Simulation summary

We ran r²SCAN on cubic CsTl₃Cl₄ (space group Im-3m) and found that its electronic permittivity by r2SCAN is 4.39.

We ran r2SCAN+U on Sr2NdFeO5 (space group Ima2) (remark: 4f moments left out) and found that its net magnetic moment is 0.00 μB per atom.